compound & space group & method & volume per atom [Å³ per atom] \\
\hline
Ni₅O₈ (nickel oxide) & P2/m & r2SCAN+U & 10.2 \\
Ca3Zn4ON4 & R-3m & r²SCAN & 12.5 \\
Li₂Mg₃SnS₆ (lithium magnesium tin sulfide) & C2/m & r²SCAN & 17.9 \\
B82-AlZr₂ & P6₃/mmc & GGA-PBEsol & 20.0 \\